DFT results

[r2SCAN+rVV10] CdPrRbS3 (Cmcm): ρ = 4.24 g/cc, energy relative to competing phases = 40 meV per atom
[DFT-r2SCAN] C3STi4 (P6_3/mmc): ρ = 4.77 g/cc, energy relative to competing phases = 11 meV per atom, cohesive energy of the solid = 6.76 eV atom⁻¹, total DOS at the Fermi energy = 0.20 per eV per atom
[DFT-r2SCAN] CF6Hf2N2 (P4/mbm): ρ = 5.05 g/cc, energy relative to competing phases = 32 meV per atom, cohesive energy of the solid = 6.16 eV atom⁻¹
[DFT-r2SCAN] O9Ta2Ti2 (Cmmm): ρ = 6.05 g/cc, energy relative to competing phases = 17 meV per atom, cohesive energy of the solid = 7.09 eV atom⁻¹
[DFT-r2SCAN] MoZr4 (P-1): ρ = 7.17 g/cc, energy relative to competing phases = 86 meV per atom, cohesive energy of the solid = 5.63 eV atom⁻¹, total DOS at the Fermi energy = 1.11 per eV per atom
[DFT-r2SCAN] B4BaBe4O21Si4Sr2 (Pmn2_1): ρ = 3.87 g/cc, cohesive energy of the solid = 6.45 eV atom⁻¹
[DFT-r2SCAN] V3W (Fm-3m): ρ = 9.98 g/cc, energy relative to competing phases = 1 meV per atom, cohesive energy of the solid = 5.54 eV atom⁻¹, total DOS at the Fermi energy = 1.20 per eV per atom
[DFT-r2SCAN] B3CuS4 (C2/m): ρ = 3.24 g/cc, cohesive energy of the solid = 4.70 eV atom⁻¹
[r2SCAN+U] O5TiW (P4/n): ρ = 5.50 g/cc, energy relative to competing phases = 90 meV per atom
[DFT-r2SCAN] LiLuSi (F-43m): ρ = 6.26 g/cc, cohesive energy of the solid = 3.84 eV atom⁻¹, total DOS at the Fermi energy = 0.10 per eV per atom
[DFT-r2SCAN] β-MoSi2 (P6222): ρ = 6.33 g/cc, energy relative to competing phases = 30 meV per atom, cohesive energy of the solid = 5.43 eV atom⁻¹ [measured: density 6.32 g/cm³ (β, CrSi2 type)]
[DFT-r2SCAN] I3In (Fddd): ρ = 4.95 g/cc, energy relative to competing phases = -102 meV per atom, cohesive energy of the solid = 2.17 eV atom⁻¹ [measured: I3In (P21/c): density 4.68 g/cm³, cohesive energy 2.06 eV per atom (heats of formation)]